Simulation summary

In_P close to the Al2O3–InP(001) interface, InP In-terminated, 4.7 Å into the InP from interface 2, the lower cation-terminated (001) face of InP against Al2O3, at a site bonded to 4 In | hybrid DFT (HSE06) (remark: one site in one model; a metastable level; this method missed its lab check; includes rebonding) | Franck–Condon (vertical) charge transition level, +2 → +1, above the InP valence band edge: 1.56 eV | E(q = +1, geometry of q = +2) − E(q = +1, relaxed geometry): 0.99 eV | Franck–Condon (vertical) charge transition level, +1 → +2, above the InP valence band edge: -0.09 eV | E(q = +2, geometry of q = +1) − E(q = +2, relaxed geometry): 0.66 eV | mass-weighted atomic displacement on charge capture or emission, ΔQ (+2/+1): 19.3 amu^½ Å